{"compound": "MgSc5S6", "space_group": "C2/m", "method": "DFT (r2SCAN)", "dip position in the reflection spectrum [nm]": 430, "reflectance at the dip [%]": 2}
{"compound": "Sr5Zn4In", "space_group": "P4/mmm", "method": "DFT (r2SCAN)", "dip position in the reflection spectrum [nm]": 740, "reflectance at the dip [%]": 59}
{"compound": "Ba2Ag3Al5", "space_group": "Ibam", "method": "DFT (r2SCAN)", "dip position in the reflection spectrum [nm]": 440, "reflectance at the dip [%]": 48}
{"compound": "WRuB4", "space_group": "P-6m2", "method": "DFT (r2SCAN)", "dip position in the reflection spectrum [nm]": 570, "reflectance at the dip [%]": 40}
{"compound": "Mg4RhIrSi2", "space_group": "P-6m2", "method": "DFT (r2SCAN)", "dip position in the reflection spectrum [nm]": 620, "reflectance at the dip [%]": 47}
{"compound": "SrZn5Ga7", "space_group": "Imm2", "method": "DFT (r2SCAN)", "dip position in the reflection spectrum [nm]": 500, "reflectance at the dip [%]": 79}
{"compound": "Ag4Au5", "space_group": "I4/mmm", "method": "DFT (r2SCAN)", "dip position in the reflection spectrum [nm]": 440, "reflectance at the dip [%]": 36}
{"compound": "HfZr2Pd5", "space_group": "Pbam", "method": "DFT (r2SCAN)", "dip position in the reflection spectrum [nm]": 420, "reflectance at the dip [%]": 42}
{"compound": "Y3Pt4Ga4", "space_group": "Immm", "method": "DFT (r2SCAN)", "dip position in the reflection spectrum [nm]": 510, "reflectance at the dip [%]": 44}
{"compound": "YNiGa2Al2", "space_group": "Cmcm", "method": "DFT (r2SCAN)", "dip position in the reflection spectrum [nm]": 540, "reflectance at the dip [%]": 56}
{"compound": "CaAg2BiSb", "space_group": "P4/nmm", "method": "r2SCAN+rVV10", "dip position in the reflection spectrum [nm]": 740, "reflectance at the dip [%]": 39}
{"compound": "ordered Ba0.5Ca0.5Al2", "space_group": "P-3m1", "method": "DFT (r2SCAN)", "dip position in the reflection spectrum [nm]": 550, "reflectance at the dip [%]": 55}
{"compound": "La2Pt4InGe3", "space_group": "P-4m2", "method": "DFT (r2SCAN)", "dip position in the reflection spectrum [nm]": 580, "reflectance at the dip [%]": 44}
{"compound": "MgZrAs2", "space_group": "R-3m", "method": "DFT (r2SCAN)", "dip position in the reflection spectrum [nm]": 500, "reflectance at the dip [%]": 29}
{"compound": "HfPt8", "space_group": "I4/mmm", "method": "DFT (r2SCAN)", "dip position in the reflection spectrum [nm]": 440, "reflectance at the dip [%]": 52}
{"compound": "SrBiO3", "space_group": "R-3c", "method": "DFT (r2SCAN)", "dip position in the reflection spectrum [nm]": 720, "reflectance at the dip [%]": 1}